First-principles data

one-shot HSE06 on r²SCAN+rVV10 orbitals and geometries gives a freestanding corundum-type Ga₂O₃ (α phase, R3̄c) nanosheet with (011̄2) faces and a thickness of 7 cation layers (indexed on a 5.0 × 5.0 × 13.4 Å cell, bare) (remark: not checked against measurements) a surface energy σ (mean of both faces) of 1.54 J m⁻², an energy relative to the bulk β (C2/m) phase of 438.0 meV per cation and an energy of the crystal that it was cut from relative to the bulk β (C2/m) phase of 72.4 meV per cation.

rev-vdW-DF2 gives an ordered monolayer of the sulfonic acid C8H18O3S (R-SO3H → RSO3* + H*, R = octyl, H* on a surface anion) on alpha-phase Al₂O₃ with a clean exposed (0001) plane (remark: this kind of calculation missed its lab check) a most favourable monolayer density in terms of energy per molecule (of 2.56, 3.41 and 5.11) of 3.41 molecules/nm².

harmonic transition-state theory on r²SCAN+rVV10//rev-vdW-DF2 gives SiCl₂* → SiCl* + Cl* on Mo(110) precovered with 14.3 Si/nm² (1.12 nm² cell) (remark: the same calculation in rev-vdW-DF2 missed its lab check on clean surfaces' barriers; the surface itself rearranges; the layer rearranges into a higher form than its reference, and a lower one may exist) a log10 of the forward rate constant in s⁻¹ at 200 °C of 6.0, a log10 of the forward rate constant in s⁻¹ at 300 °C of 7.2 and a log10 of the forward rate constant in s⁻¹ at 400 °C of 8.0.

ωB97M(2)//PBE0-D3(BJ) predicts that the gas-phase reaction MoO2I2 → MoOI2 + O (remark: not checked against measurements) has a reaction enthalpy for bond cleavage at 298 K of 605.9 kJ mol⁻¹.

HSE06-D3//r²SCAN+rVV10 gives the AsH₃ adsorption complex on OH-covered amorphous InGaZnO₄, with 6.9 OH groups/nm² (coverage 0.86 per nm², intact) (remark: not checked against measurements; one small patch, and a learned potential made the glass; the surface is metastable, as it has a lower form) a binding energy to the surface (negative if bound) of -0.52 eV.

r2SCAN meta-GGA predicts that LaCuGe2 (Cmcm) (r2SCAN structure, axes c < a < b) has an average Fermi velocity of 6.80 ×10⁵ m/s.

r²SCAN with a full core hole gives an O atom (neighbours Zn at 1.91 Å (which has 4 O), Zn at 1.93 Å (4 O), Zn at 2.00 Å (4 O), In at 2.11 Å (6 O)) in amorphous InZnO_x (In/Zn = 1/3) (defect-free, quenched sample 3, 1 eV broadening, energy scale calibrated to ZnO's measured peak) (remark: not checked against measurements; a learned potential made the glass) a maximum cross-section σ_max of the 1st of 2 O K-edge absorption peaks of 0.82 Mb and an O K-edge XANES peak height (absolute cross section, 2nd of 2 peaks) of 1.31 Mb.

r²SCAN-D4//ωB97X-D3(BJ) predicts that the gas-phase ion-pair formation e⁻ + HfCl2(NEt2) → HfCl2⁻ + NEt2⁺ (rearranged) + e⁻ (remark: not checked against measurements) has a thermodynamic energy threshold E_thr at 0 K of 8.14 eV.